perovskite cell of 8 CaTiO3 units with co-substitution of 4 Ca by Sr and 4 Ti by Zr, single SQS, zero stress, space group P1, pseudocubic axes with a ≤ b ≤ c | PBEsol on r2SCAN+rVV10 geometries (remark: not checked against measurements) | mean Born effective charge Z*_aa of Ti: 6.27 e | average Born effective charge of Ti along the b axis: 5.88 e | mean cc component of the Born effective charge tensor of Ti: 5.42 e | mean Born effective charge Z*_aa of Zr: 6.03 e | average Born effective charge of Zr along the b axis: 6.06 e | mean cc component of the Born effective charge tensor of Zr: 5.89 e